Simulation summary

- rutile cell of 16 TiO₂ formula units in which 1 B and 1 Ta occupy Ti sites, lowest arrangement found, stress-free, space group P1, the ideal rutile cell's axes a ≤ b: DFT (LDA) (remark: not checked against measurements; the rutile cell can't hold a distortion that may lower it; the cell is polar, so this may be a frozen ferroelectric's response; undoped rutile TiO2 comes out much too soft; includes local shifts around the defects) ionic polarization from formal charges 16.6 μC/cm²
- rock-salt MgO supercell with 4 of its 16 Mg atoms replaced by Be, one quasi-random cell, (111) film clamped to the lattice of NbN, space group P1, pseudocubic axes a ≤ b ≤ c: r²SCAN+rVV10 (remark: not checked against measurements; the rock-salt cell is probably only metastable; the rock-salt cell is far from its ideal form; for one orientation of the dopants; the film keeps a shear from its dopants' order; includes local shifts around the defects) ionic polarization from formal charges 33.9 μC/cm²
- rutile-type TiO₂ with 1 V on the Ti sublattice and 1 N on the O sublattice per 16-formula-unit cell, lowest arrangement found, stress-free, space group Cm, the ideal rutile cell's axes a ≤ b: DFT-PBEsol (remark: not checked against measurements; the cell is polar, so this may be a frozen ferroelectric's response; undoped rutile TiO2 comes out much too soft; includes local shifts around the defects) ionic polarization from formal charges 17.6 μC/cm²
- rock-salt SrO supercell with 8 of its 16 Sr atoms replaced by Ba, one quasi-random cell, stress-free, space group P1, pseudocubic axes a ≤ b ≤ c: DFT (LDA) (remark: not checked against measurements; the cell is polar, so this may be a frozen ferroelectric's response; includes local shifts around the defects) ionic polarization from formal charges 1.1 μC/cm²
- SrTiO₃-based perovskite alloy with 1 Ca on the Sr sublattice and 1 Zr on the Ti sublattice per 8 formula units, one quasi-random cell, stress-free, space group P1, pseudocubic axes a ≤ b ≤ c: r²SCAN+rVV10 (remark: not checked against measurements; the perovskite cell's tilts and polarity may come from its cation order; the cell is polar, so this may be a frozen ferroelectric's response; omits the quantum motion that keeps real SrTiO3 non-polar; includes local shifts around the defects) ionic polarization from formal charges 16.1 μC/cm²
- BaTiO₃-based perovskite alloy with 1 Na on the Ba sublattice and 1 Nb on the Ti sublattice per 8 formula units, one quasi-random cell, stress-free, space group R3m, pseudocubic axes a ≤ b ≤ c: DFT (LDA) (remark: not checked against measurements; the cell is polar, so this may be a frozen ferroelectric's response; includes local shifts around the defects) ionic polarization from formal charges 17.6 μC/cm²
- perovskite BaZrO₃ supercell of 8 formula units with 1 Zr replaced by Y and 1 H added interstitially, lowest arrangement found, stress-free, space group P1, pseudocubic axes a ≤ b ≤ c: r²SCAN+rVV10 (remark: not checked against measurements; the cell is polar, so this may be a frozen ferroelectric's response; includes local shifts around the defects) ionic polarization from formal charges 2.1 μC/cm²
- perovskite CaTiO₃ with 1 Zn_Ti and 2 Ta_Ti substitutions in 8 formula units, lowest arrangement found, stress-free, space group P1, pseudocubic axes a ≤ b ≤ c: DFT (LDA) (remark: not checked against measurements; the cell is polar, so this may be a frozen ferroelectric's response; includes local shifts around the defects) ionic polarization from formal charges 3.7 μC/cm²
- rutile TiO₂ with 1 Nd_Ti and 1 H_i per 16-f.u. cell, lowest arrangement found, stress-free, space group P1, the ideal rutile cell's axes a ≤ b: DFT (LDA) (remark: not checked against measurements; the rutile cell is partly reconstructed; the rutile cell can't hold a distortion that may lower it; the cell is polar, so this may be a frozen ferroelectric's response; undoped rutile TiO2 comes out much too soft; includes local shifts around the defects) ionic polarization from formal charges 10.4 μC/cm²
- Ruddlesden-Popper phase Sr₄Ti₃O₁₀ with 1 Ca substituted for Sr in a cell of 2 formula units, stress-free, space group P1, the ideal Ruddlesden-Popper cell's axes a ≤ b: r²SCAN+rVV10 (remark: not checked against measurements; the cell is polar, so this may be a frozen ferroelectric's response; includes local shifts around the defects) ionic polarization from formal charges 3.9 μC/cm²
- perovskite BaZrO3 with 1 Bi for Ba and 1 K for Ba in 8 formula units, lowest arrangement found, stress-free, space group Pm, pseudocubic axes a ≤ b ≤ c: DFT-PBEsol (remark: not checked against measurements; the cell is polar, so this may be a frozen ferroelectric's response; includes local shifts around the defects) ionic polarization from formal charges 16.3 μC/cm²
- 8-formula-unit perovskite SrZrO₃ cell containing 2 Er in place of Zr and 1 vacant O site, lowest arrangement found, stress-free, space group Pm, pseudocubic axes a ≤ b ≤ c: r²SCAN+rVV10 (remark: not checked against measurements; the cell is polar, so this may be a frozen ferroelectric's response; includes local shifts around the defects) ionic polarization from formal charges 3.0 μC/cm²
- SrZrO₃-based perovskite alloy with 1 Mg on the Zr sublattice and 2 La on the Sr sublattice per 8 formula units, lowest arrangement found, stress-free, space group P1, pseudocubic axes a ≤ b ≤ c: DFT-PBEsol (remark: not checked against measurements; the cell is polar, so this may be a frozen ferroelectric's response; includes local shifts around the defects) ionic polarization from formal charges 4.5 μC/cm²
- rutile cell of 16 TiO₂ formula units in which 2 Y and 1 W occupy Ti sites, lowest arrangement found, stress-free, space group P1, the ideal rutile cell's axes a ≤ b: r²SCAN+rVV10 (remark: not checked against measurements; the rutile cell can't hold a distortion that may lower it; the cell is polar, so this may be a frozen ferroelectric's response; undoped rutile TiO2 comes out much too soft; includes local shifts around the defects) ionic polarization from formal charges 11.6 μC/cm²
- rutile TiO₂ with 2 Ti replaced by Sc and 1 oxygen vacancy in a supercell of 8 formula units, lowest arrangement found, (110) film clamped to the lattice of SnO2, space group Cm, the ideal rutile cell's axes a ≤ b: DFT (LDA) (remark: not checked against measurements; for one orientation of the dopants; the film keeps a shear from its dopants' order; undoped rutile TiO2 comes out much too soft; includes local shifts around the defects) ionic polarization from formal charges 0.9 μC/cm²
- rutile cell of 16 TiO₂ formula units in which 2 Y and 1 Mo occupy Ti sites, lowest arrangement found, stress-free, space group P1, the ideal rutile cell's axes a ≤ b: DFT-PBEsol (remark: not checked against measurements; the rutile cell is partly reconstructed; the rutile cell can't hold a distortion that may lower it; the cell is polar, so this may be a frozen ferroelectric's response; undoped rutile TiO2 comes out much too soft; includes local shifts around the defects) ionic polarization from formal charges 10.1 μC/cm²